a-In-Ga-O (cation ratio In:Ga = 1:1), Ga atom (bonded to 4 O at 1.83 to 1.89 Å), defect-free, quenched sample 3 / LAK on r²SCAN geometries (remark: such values missed their lab check; a learned potential made the glass) / NQCC C_Q for Ga-71: 18.7 MHz
amorphous InGaZnO4 (cooled at 270 K/ps), Ga atom (bonded to 4 O; 2.73 Å from the defect) at interstitial H (charge -1; as H on metal; nearest metals Zn at 1.7 Å, In at 2.0 Å, Zn at 2.1 Å, Ga at 2.7 Å and Ga at 3.4 Å) / LAK on r²SCAN geometries (remark: such values missed their lab check; a learned potential made the glass; usually not the lowest form at this charge) / NQCC C_Q for Ga-71: -20.4 MHz
amorphous Ga$_{2}$O$_{3}$, Ga atom (bonded to 5 O; 3.54 Å from the defect) at an O vacancy (charge +2; the missing O was bonded to 3 Ga; nearest metals Ga at 2.1 Å, Ga at 2.4 Å, Ga at 3.0 Å, Ga at 3.2 Å and Ga at 3.5 Å) / r2SCAN meta-GGA (remark: such values missed their lab check; a learned potential made the glass; the structure isn't a minimum in HSE06; includes a lasting rearrangement of the glass) / NQCC C_Q for Ga-71: -11.4 MHz / EFG asymmetry parameter η: 0.89
amorphous In-Ga-Zn oxide (In:Ga:Zn = 1:1:4), Ga atom (bonded to 4 O at 1.80 to 1.89 Å), defect-free, quenched sample 3 / LAK on r²SCAN geometries (remark: such values missed their lab check; a learned potential made the glass) / NQCC C_Q for Ga-71: 10.6 MHz
amorphous In-Ga oxide (In:Ga = 1:5), Ga atom (bonded to 4 O; 3.93 Å from the defect) at an O vacancy (charge +2; the missing O was bonded to 3 Ga; nearest metals Ga at 2.0 Å, Ga at 2.2 Å, Ga at 2.3 Å, Ga at 3.2 Å and Ga at 3.9 Å) / r2SCAN meta-GGA (remark: such values missed their lab check; a learned potential made the glass; the sign means little, as η is near 1) / NQCC C_Q for Ga-71: 9.1 MHz / EFG asymmetry parameter η: 0.94
a-Ga-Zn-O (cation ratio Ga:Zn = 5:1), Ga atom (bonded to 5 O at 1.86 to 2.10 Å), defect-free, quenched sample 2 / r2SCAN meta-GGA (remark: such values missed their lab check; a learned potential made the glass) / NQCC C_Q for Ga-71: -16.1 MHz / EFG asymmetry parameter η: 0.54
amorphous phase of In-Ga-Zn-O with 2:2:1 cation stoichiometry, Ga atom (bonded to 4 O; 3.45 Å from the defect) at interstitial H (charge -1; as a hydroxyl; nearest metals Ga at 2.7 Å, In at 2.7 Å, In at 2.8 Å, In at 2.9 Å and In at 3.1 Å) / HSE06 on r²SCAN geometries (remark: such values missed their lab check; a learned potential made the glass; metals trap two of the electrons, and in HSE06 such forms are almost never as stable as charge +1; the sign means little, as η is near 1) / NQCC C_Q for Ga-71: 16.9 MHz
amorphous In-Ga oxide (In:Ga = 3:1), Ga atom (neighbours O at 1.91, 1.91, 1.92 and 1.93 Å; H at 1.68 Å; nearest metal Ga at 3.21 Å; 1.68 Å from the defect) at interstitial H (charge -1; as H on metal; nearest metals Ga at 1.7 Å, In at 1.7 Å, Ga at 2.6 Å, In at 2.9 Å and In at 3.4 Å) / LAK on r²SCAN geometries (remark: such values missed their lab check; a learned potential made the glass; usually not the lowest form at this charge; includes a lasting rearrangement of the glass) / NQCC C_Q for Ga-71: 15.8 MHz / EFG asymmetry parameter η: 0.18
amorphous phase of In-Ga-Zn-O with 1:2:1 cation stoichiometry, Ga atom (bonded to 4 O at 1.84 to 2.00 Å), defect-free, quenched sample 2 / r²SCAN with semicore states (remark: such values missed their lab check; a learned potential made the glass) / NQCC C_Q for Ga-71: 27.2 MHz
amorphous phase of In-Ga-Zn-O with 1:1:2 cation stoichiometry, Ga atom (bonded to 4 O; 3.58 Å from the defect) at an O vacancy (charge 0; the missing O was bonded to 1 In and 3 Zn; nearest metals In at 1.6 Å, Zn at 1.8 Å, Zn at 2.3 Å, Zn at 2.4 Å and Ga at 3.6 Å) / r2SCAN meta-GGA (remark: such values missed their lab check; a learned potential made the glass) / NQCC C_Q for Ga-71: -17.8 MHz / EFG asymmetry parameter η: 0.77
amorphous phase of In-Ga-Zn-O with 5:1:3 cation stoichiometry, Ga atom (bonded to 5 O at 1.84 to 2.06 Å), defect-free, quenched sample 4 / HSE06 on r²SCAN geometries (remark: such values missed their lab check; a learned potential made the glass) / NQCC C_Q for Ga-71: -15.0 MHz
amorphous phase of In-Ga-Zn-O with 3:1:2 cation stoichiometry, Ga atom (bonded to 5 O; to 4 O without the defect; 2.99 Å from the defect) at an O vacancy (charge +2; the missing O was bonded to 2 In and 1 Ga; nearest metals In at 2.2 Å, In at 2.5 Å, Ga at 3.0 Å, Ga at 3.1 Å and In at 3.3 Å) / HSE06 on r²SCAN geometries (remark: such values missed their lab check; a learned potential made the glass; includes a lasting rearrangement of the glass) / NQCC C_Q for Ga-71: 14.1 MHz
amorphous phase of In-Ga-Zn-O with 10:1:1 cation stoichiometry, Ga atom (bonded to 4 O; to 5 O without the defect; 2.22 Å from the defect) at an O vacancy (charge 0; the missing O was bonded to 2 In and 1 Ga; nearest metals In at 1.7 Å, In at 1.8 Å, Ga at 2.2 Å, In at 3.6 Å and Zn at 3.8 Å) / HSE06 on r²SCAN geometries (remark: such values missed their lab check; a learned potential made the glass; it may ionize in a larger cell) / NQCC C_Q for Ga-71: 16.0 MHz
a-Ga-Zn-O (cation ratio Ga:Zn = 2:1), Ga atom (bonded to 5 O; to 4 O without the defect; 2.48 Å from the defect) at interstitial H (charge +1; as a hydroxyl; nearest metals Ga at 2.4 Å, Ga at 2.5 Å, Zn at 2.8 Å, Zn at 2.9 Å and Zn at 3.3 Å) / HSE06 on r²SCAN geometries (remark: such values missed their lab check; a learned potential made the glass; includes a lasting rearrangement of the glass) / NQCC C_Q for Ga-71: -24.5 MHz
amorphous phase of In-Ga-Zn-O with 3:2:1 cation stoichiometry, Ga atom (bonded to 4 O; 3.86 Å from the defect) at an O vacancy (charge +2; the missing O was bonded to 2 In and 1 Ga; nearest metals In at 2.0 Å, In at 2.4 Å, Ga at 2.6 Å, Ga at 3.0 Å and Ga at 3.4 Å) / HSE06 on r²SCAN geometries (remark: such values missed their lab check; a learned potential made the glass; the sign means little, as η is near 1) / NQCC C_Q for Ga-71: -30.3 MHz
amorphous In-Ga-Zn oxide (In:Ga:Zn = 3:1:1), Ga atom (bonded to 5 O at 1.82 to 2.12 Å), defect-free, quenched sample 1 / HSE06 on r²SCAN geometries (remark: such values missed their lab check; a learned potential made the glass) / NQCC C_Q for Ga-71: 22.3 MHz
amorphous phase of In-Ga-Zn-O with 4:2:3 cation stoichiometry, Ga atom (bonded to 5 O; 3.57 Å from the defect) at interstitial H (charge -1; as a hydroxyl; nearest metals Ga at 2.2 Å, Zn at 2.2 Å, Ga at 2.5 Å, Zn at 2.6 Å and In at 3.1 Å) / r2SCAN meta-GGA (remark: such values missed their lab check; a learned potential made the glass; metals trap two of the electrons, and in HSE06 such forms are almost never as stable as charge +1; includes a lasting rearrangement of the glass) / NQCC C_Q for Ga-71: -11.3 MHz / EFG asymmetry parameter η: 0.51
amorphous phase of In-Ga-Zn-O with 1:3:2 cation stoichiometry, Ga atom (bonded to 5 O at 1.86 to 2.08 Å), defect-free, quenched sample 5 / r²SCAN with semicore states (remark: such values missed their lab check; a learned potential made the glass) / NQCC C_Q for Ga-71: 12.7 MHz
amorphous phase of In-Ga-Zn-O with 1:3:6 cation stoichiometry, Ga atom (bonded to 5 O; to 4 O without the defect; 3.20 Å from the defect) at an O vacancy (charge 0; the missing O was bonded to 1 Ga and 3 Zn; nearest metals Zn at 1.5 Å, Zn at 1.6 Å, Zn at 1.9 Å, Ga at 2.6 Å and Zn at 3.1 Å) / r2SCAN meta-GGA (remark: such values missed their lab check; a learned potential made the glass; includes a lasting rearrangement of the glass) / NQCC C_Q for Ga-71: -11.8 MHz / EFG asymmetry parameter η: 0.56
a-Ga-Zn-O (cation ratio Ga:Zn = 1:2), Ga atom (bonded to 4 O; 3.24 Å from the defect) at an O vacancy holding one H (charge -1; as H on metal; the missing O was bonded to 2 Ga and 1 Zn; nearest metals Zn at 1.6 Å, Ga at 1.8 Å, Zn at 3.0 Å, Ga at 3.2 Å and Zn at 3.3 Å) / LAK on r²SCAN geometries (remark: such values missed their lab check; a learned potential made the glass; metals trap two of the electrons, and in HSE06 such forms are almost never as stable as charge +1) / NQCC C_Q for Ga-71: 23.6 MHz
a-In-Ga-O (cation ratio In:Ga = 2:1), Ga atom (neighbours O at 1.89, 1.91, 2.02, 2.03, 2.10 and 2.23 Å; nearest metal Ga at 2.99 Å; 2.65 Å from the defect) at interstitial H (charge +1; as a hydroxyl; nearest metals Ga at 2.5 Å, Ga at 2.6 Å, Ga at 2.6 Å, In at 2.8 Å and In at 2.9 Å) / HSE06 on r²SCAN geometries (remark: such values missed their lab check; a learned potential made the glass) / NQCC C_Q for Ga-71: -26.1 MHz / EFG asymmetry parameter η: 0.75